First-principles data

Formula & Symmetry & Functional & Remark & m$_{h}$* (harmonic average over directions) [m0] \\
\hline
LiSrCuCl$_{6}$ & P312 & r2SCAN meta-GGA & doubtful & 4.834 \\